Calculated properties

r2SCAN gives FePd8Cu2 (C2/m) (remark: metallic, and in good metals electrons carry most of the heat) a bulk over shear modulus of 3.17, a longitudinal sound speed of 4.82 km/s, a transverse sound speed of 2.27 km/s, a mean sound speed of 2.56 km/s, a Debye temperature of 315 K and a minimum lattice thermal conductivity of 0.89 W/(m K).
r2SCAN gives Zn4AgRh3 (P4/mmm, tetragonal) an interband ε2 (0.5 eV) of 27, an interband ε2 (0.75 eV) of 25, an interband ε2 (1 eV) of 25, an interband ε2 (1.25 eV) of 24, an interband ε2 (1.5 eV) of 23 and an interband ε2 (2 eV) of 17.
r2SCAN+rVV10 predicts that ZnSbN (Cm, monoclinic) has a mean Bader charge (Zn) of 0.18 e, a mean Bader charge (Sb) of -0.16 e and a mean Bader charge (N) of -0.02 e.
HSE06 predicts that SrGe2As2 (R-3m, rhombohedral) has a calculated band gap of 0.11 eV.